{"formula": "VNbSiN", "sg": "R3m, No. 160", "xc": "PET-OMat-S (machine-learned potential)", "remark": "without LO-TO splitting", "highest zone-center phonon frequency [cm-1]": 562}
{"formula": "ordered Ge0.75Si1.25C", "sg": "Pm, No. 6", "xc": "MACE-MPA-0 (machine-learned potential)", "remark": "doubtful: it relaxed to a cell whose proportions differ from the given one's by over 8%; without LO-TO splitting", "highest zone-center phonon frequency [cm-1]": 803}
{"formula": "MgZnZr4O10", "sg": "Amm2", "xc": "rigid-ion Morse (force field)", "remark": "without LO-TO splitting", "highest zone-center phonon frequency [cm-1]": 901}
{"formula": "ordered Ta0.5Nb0.5P", "sg": "Imm2, No. 44", "xc": "DFT-PBEsol", "remark": "without LO-TO splitting", "highest zone-center phonon frequency [cm-1]": 400}
{"formula": "ordered W0.5Mo0.5Se2", "case": "freestanding sheet", "xc": "GFN1-xTB (tight binding)", "remark": "without LO-TO splitting", "highest zone-center phonon frequency [cm-1]": 308}
{"formula": "CsCl-type AuZn", "xc": "DFT-PBE", "remark": "without LO-TO splitting", "highest zone-center phonon frequency [cm-1]": 131}
{"formula": "ordered Ge0.75Si0.25", "sg": "P6_3mc, No. 186", "case": "-2.4% isotropic strain within the (0001) plane", "xc": "Tersoff (force field)", "remark": "without LO-TO splitting", "highest zone-center phonon frequency [cm-1]": 453}
{"formula": "ordered Sc0.5Ga0.5N", "sg": "P-4m2, No. 115", "xc": "DFT-PBE", "remark": "without LO-TO splitting", "highest zone-center phonon frequency [cm-1]": 622}